Computed values

| Formula | Symmetry | Case | Method | H adsorption energy at an anion site [eV] |
|---|---|---|---|---|
| (110)-oriented monoclinic ZrMoO₄ surface | No. 13 | on: anion | r²SCAN+U | -0.80 |
| SnV3O9 | Cc | (010) surface | r²SCAN+U | -1.17 |
| (021)-oriented beta-zinc pyrovanadate surface | No. 12 | - | r²SCAN+U | -0.61 |
| (100)-oriented cubic BaSrHf₂O₆ surface | No. 225 | - | r2SCAN meta-GGA | 1.29 |
| (010)-oriented monoclinic V₅O₁₂ surface | No. 14 | on: anion | r²SCAN+U | -1.01 |
| (100)-oriented orthorhombic yttrium chromite surface | - | - | r²SCAN+U | -0.39 |
| Ca2V2O7 | C2/m | (110) surface | r²SCAN+U | 0.02 |
| (021)-oriented orthorhombic NiPt₃O₆ surface | No. 65 | - | r²SCAN+U | -1.32 |
| (011̄5)-oriented rhombohedral Ba₂SrV₂O₈ surface | No. 160 | on: anion | r2SCAN meta-GGA | 0.46 |
| geikielite (MgTiO3) | R-3 | (0001) surface, on: anion | r²SCAN+U | 0.51 |
| (011̄8)-oriented delafossite YCuO₂ surface | No. 166 | on: anion | r2SCAN meta-GGA | -0.53 |
| (010)-oriented monoclinic potassium tetratitanate surface | No. 12 | on: anion | r2SCAN meta-GGA | 0.13 |
| Sr3MoO6 | R-3 | (11-20) surface | r²SCAN+U | -0.85 |
| (010)-oriented orthorhombic Na₃MoO₄ surface | No. 31 | - | r²SCAN+U | 0.56 |
| (100)-oriented zircon-type scandium vanadate surface | No. 141 | on: anion | r²SCAN+U | -0.09 |
| Mg4VO5 | C2/m | (101) surface, on: anion | r²SCAN+U | 1.66 |